DFT results

OH-terminated amorphous Al2O3 (7.2 OH nm⁻²), reaction O-H* + WOCl4 → O-WOCl3* + HCl at a full inhibitor layer of aniline (bound by aniline + OH* → C6H6N* + H2O; 4.5 per nm²), less one molecule per cell,, 1.11 nm² cell, gas at 10 Pa by transition-state theory on HSE06-D3(BJ)//r²SCAN+rVV10 (remark: not checked against measurements; from a constrained structure, not a true saddle; its electronic state is in doubt; one patch of a glass that a learned potential made; the slab has a lower form; the true top may be higher; with estimated vibrations) → common logarithm of the net per-site reaction rate in s⁻¹ at 250 °C, competition from other reactions ignored -13.0, common logarithm of the net per-site reaction rate in s⁻¹ at 400 °C, competition from other reactions ignored -10.3, common logarithm of the net per-site reaction rate in s⁻¹ at 550 °C, competition from other reactions ignored -8.5
bare ruthenium(0001), trihydrido(trimethylamine)aluminium adsorbed on a full inhibitor layer of (dimethylamino)trimethylsilane (bound by SiMe3(NMe2) → SiC5H14N* + ½ H2; 1.9 per nm²), less one molecule per cell,, 1.57 nm² cell, gas at 10 Pa by transition-state theory on optB88-vdW//r²SCAN+rVV10 (remark: not checked against measurements; with estimated vibrations) → log10 θ_mol,eq (fractional, non-reactive) at 250 °C 0.0